Formula; Symmetry; Theory; Result
La3Sn; Pm-3m; r2SCAN; "unscreened intraband plasma energy 4.12 eV; energy of the lowest-lying plasmon 9.91 eV; LSPR quality factor −ε′/ε″ (λ = 633 nm) 0.38; solar absorptance at zero transmittance 37 %; VLT (10 nm film) 27 %; interband ε_2 averaged over 800–2500 nm 41"
Ga₃In₃Sn; R-3, No. 148; r2SCAN; "unscreened intraband plasma energy 6.30 eV; unscreened plasma energy (minimum over polarisation directions) 5.49 eV; energy of the lowest-lying plasmon 12.27 eV; LSPR quality factor −ε′/ε″ (λ = 633 nm) 1.7; solar absorptance at zero transmittance 14 %; VLT (10 nm film) 11 %"
Ba2PdAl; R3m; r²SCAN+rVV10; "unscreened intraband plasma energy 2.88 eV; unscreened plasma energy (minimum over polarisation directions) 1.95 eV; energy of the lowest-lying plasmon 5.54 eV; LSPR quality factor −ε′/ε″ (λ = 633 nm) 0.98; solar absorptance at zero transmittance 41 %; VLT (10 nm film) 52 %"
Pt₃RhSi₄; Pm, No. 6; r2SCAN; "unscreened intraband plasma energy 4.38 eV; unscreened plasma energy (minimum over polarisation directions) 3.87 eV; energy of the lowest-lying plasmon 20.31 eV; solar absorptance at zero transmittance 54 %; VLT (10 nm film) 30 %; spectral width of the hyperbolic regime 0.03 eV"
Ga₂LaZn₂; I4/mmm, No. 139; r2SCAN; "unscreened intraband plasma energy 5.55 eV; unscreened plasma energy (minimum over polarisation directions) 4.65 eV; energy of the lowest-lying plasmon 13.27 eV; LSPR quality factor −ε′/ε″ (λ = 633 nm) 0.17; solar absorptance at zero transmittance 38 %; VLT (10 nm film) 20 %"
ordered BaIn₀.₅Al₀.₅; Imm2, No. 44; r2SCAN; "unscreened intraband plasma energy 3.18 eV; unscreened plasma energy (minimum over polarisation directions) 2.25 eV; energy of the lowest-lying plasmon 9.45 eV; solar absorptance at zero transmittance 52 %; VLT (10 nm film) 31 %; spectral width of the hyperbolic regime 0.00 eV"
Pt₃SiV₁₂; Pmmm, No. 47; r2SCAN; "unscreened intraband plasma energy 2.32 eV; unscreened plasma energy (minimum over polarisation directions) 1.90 eV; energy of the lowest-lying plasmon 15.96 eV; LSPR quality factor −ε′/ε″ (λ = 633 nm) 0.16; solar absorptance at zero transmittance 33 %; VLT (10 nm film) 11 %"
AlNi₅P₂; Immm, No. 71; r2SCAN; "unscreened intraband plasma energy 4.64 eV; unscreened plasma energy (minimum over polarisation directions) 3.75 eV; energy of the lowest-lying plasmon 20.32 eV; LSPR quality factor −ε′/ε″ (λ = 633 nm) 0.50; solar absorptance at zero transmittance 38 %; VLT (10 nm film) 37 %"